Formula & Symmetry & System & Method & Remark & Result \\
\hline
B2 VRu & Pm-3m & +3.6% shear strain between [001] and [110] & LDA & - & DOS near E$_F$ (about ±0.2 eV) 1.589 states/eV per atom; average electron speed at the Fermi level 3.039 10⁵ m/s \\
TiVC2 & R-3m & - & MS2 & - & DOS near E$_F$ (about ±0.2 eV) 0.405 states/eV per atom; average electron speed at the Fermi level 4.318 10⁵ m/s \\
tetragonal Hf$_2$Ge & I4/mcm & - & rSCAN & - & DOS near E$_F$ (about ±0.2 eV) 0.332 states/eV per atom \\
hexagonal LaS & P6$_3$/mmc & - & PBEsol & doubtful & DOS near E$_F$ (about ±0.2 eV) 0.697 states/eV per atom \\